Calculated properties

## melt-quenched amorphous InGaZnO4 (quench rate 3 K/ps), O atom (neighbours Ga at 1.87 Å (which has 5 O), In at 2.10 Å (5 O), In at 2.12 Å (4 O); 2.5 Å from the defect) at an O vacancy holding two H (charge 0; as two H on metals; the missing O was bonded to 3 In and 1 Zn; nearest metals Zn at 1.9 Å, In at 2.2 Å, In at 2.2 Å, In at 2.3 Å and Ga at 3.1 Å)
r2SCAN results
remark: such values missed their lab check; a learned potential made the glass
NQCC C_Q for ¹⁷O: 4.93 MHz
asymmetry ηQ of the quadrupole coupling tensor: 0.34